Computed values

According to DFT-r2SCAN, nitrogen incorporated in place of oxygen in an amorphous oxide of In, Ga and Zn in the atomic ratio 1:3:2 (Fermi level at Ec, reference states 1/2 N2 and 1/2 O2, first shell of the O site before defect formation: Ga 1.85 Å, In 2.06 Å, In 2.12 Å, Zn 2.47 Å) (remark: a learned potential made the glass; not checked against measurements, and a related check on crystals missed; a single hole may be bound too weakly; one site in one model) has a formation energy (charge 0) of 4.55 eV.
According to DFT-r2SCAN, interstitial O in amorphous In-Ga-Zn oxide (In:Ga:Zn = 2:1:1) (at a site where it rests at charge 0 as a peroxide ion, with O bonded to Ga at 2.01 Å, In at 2.18 Å, and O bonded to In at 2.20 Å, In at 2.21 Å, In at 2.60 Å, Fermi level at the conduction band minimum, against ½O2) (remark: a learned potential made the glass; not checked against measurements, and a related check on crystals missed; one site in one model) has a formation energy (charge 0) of 0.70 eV and a formation energy (charge -2) of -0.22 eV.